Calculated properties

α-cristobalite SiO2 (101) with silanol number α_OH = 4.9 nm⁻² (single silanols), N atom (in C9H17HfN2; bonded to 2 C and Hf; accepting an H bond from O; one of 2 alike) of the adsorbed product of the step O-H* + HfCp(NMe2)3 → O-Hf(C5H5)(NMe2)2* + HNMe2, adsorbed at a surface density of 0.61 × 10¹⁴ per cm² by HSE06 ΔSCF on r²SCAN+rVV10 geometries (remark: its lab check passed, but had no case like this; the product may have lower forms) → N 1s XPS binding energy referred to the vacuum level of the surface before adsorption and calibrated to a single measured peak 403.58 eV
3-atom Mo cluster on bare distorted cubic TaN(100), lowest-energy geometry found, no chemical reaction with the support by r²SCAN+rVV10 (remark: this method missed its lab check; rests on an intact structure that is metastable against reacting with the surface; the slab's magnetism may be an artefact; a soft, vacancy-free slab, unlike the real crystal) → cluster binding energy per atom vs. separated adatoms on the surface (positive = bound) 1.03 eV, energy per atom above the bulk-metal reference 2.12 eV, energy released per atom on forming the adsorbed cluster from free gas-phase atoms (positive if exothermic) 3.86 eV
Pd3Be in Cmcm, r²SCAN meta-GGA geometry, axes labelled b, c, a from longest to shortest by PBEsol + Boltzmann transport with a constant mean free path (remark: not checked against measurements) → orbital contribution to the transverse MR ratio (3-axis avg., B·λ = 100 T·nm) 1.5 %, orbital contribution to the transverse MR ratio (3-axis avg., B·λ = 1000 T·nm) 35 %, longitudinal orbital MR (three-axis average, field × mean free path = 100 T nm) 0.77 %, longitudinal orbital MR (three-axis average, field × mean free path = 1000 T nm) 16 %
decomposition of adsorbed CF3C(O)2CHC(CF3)O to adsorbed CHC(CF3)O and adsorbed CF3C(O)O on the Rh(111) surface by r²SCAN+rVV10//rev-vdW-DF2 (remark: not checked against measurements; the slab's lower magnetic state isn't used) → reaction energy E_rxn, non-interacting separate adsorbates -0.92 eV
monoclinic ZrO2 in P21/c, Pt on Zr's site by r2SCAN meta-GGA (remark: the spin is unsure) → unpaired-electron count n_unp at a net charge of +2 0.0, unpaired-electron count n_unp at a net charge of +1 1, unpaired-electron count n_unp at a net charge of 0 0.0, unpaired-electron count n_unp at a net charge of -2 0.0, unpaired-electron count n_unp at a net charge of -4 0.0, Pt site-projected magnetic moment inside the PAW augmentation sphere, defect charge +1 0.37 μB
W in Im-3m, substitutional I impurity (I(W)) by r²SCAN + defect scattering theory (remark: spin-orbit coupling would change it) → dilute-limit defect resistivity per at.% 9.74 μΩ cm per at.%
ordered Hf0.5Zr0.5O2 in Pc, H interstitial (H(i)), spin state with total moment 0 μB for defect charge +1 and 1 μB for defect charge 0 by DD-r²SCAN (remark: one charge is never the lowest (negative U)) → generalised configuration coordinate offset ΔQ between the +1 and 0 charge states 2.01 amu^½ Å, largest atomic displacement between the +1 and 0 charge states 0.42 Å
amorphous Si3N4 surface with 4.3 NH2 nm⁻² and 4.3 NH nm⁻², inhibitor layer of acetylacetone (enol) (bound by Hacac + NH2* → C5H7O2* + NH3), 1.16 nm² slab cell, inhibitor loading 0.9 molecules/nm² by r²SCAN+rVV10 (remark: one patch of a glass that a learned potential made; the slab has a lower form; this layer may not form) → covered area fraction (van der Waals spheres) 0.27, largest gap diameter 7.3 Å, mean vertical distance from the surface to the molecules' topmost atoms 4.0 Å
gas-phase reaction GeMe3(NiPr2) → GeMe3(NHiPr) + propene by r²SCAN-D4//PBE0-D3(BJ) (remark: not checked against measurements) → ΔH_rxn at 298 K 56.5 kJ/mol
SiO2 on (110) silicon (model 2), O atom (bonded to 2 Si at 1.64 Å with an angle of 128°; 3.6 Å from the defect's centre; 3.1 Å into the amorphous SiO2 from the interface) at a Si dangling bond (backed by three O) (charge 0; spin moment 1 μB; 3.5 Å into the amorphous SiO2 from the interface) in a stack by PBEsol ΔSCF on HSE06 geometries (remark: atoms' shifts narrowly missed their lab check; one small model of the interface) → O 1s core-level shift in the initial-state approximation, relative to the average for atoms inside the amorphous SiO2 in the absence of the defect 0.07 eV, core-hole relaxation contribution to the O 1s chemical shift vs. the defect-free a-SiO2 interior average -0.21 eV
Ru(10-11) with adsorbed CH3C(CH3)CH3 by optB88-vdW//rev-vdW-DF2 (remark: the same calculation in rev-vdW-DF2 missed its lab check) → ΔE_form (ref. CH4(g) and H2(g)) 1.90 eV
VO(NH2)2 → V(NH2)2 + O (gas phase) by CCSD(T)//ωB97X-D3(BJ) (remark: not checked against measurements; some of this molecule's thresholds have a large triples correction) → energy required to break the bond at T = 0 K 6.99 eV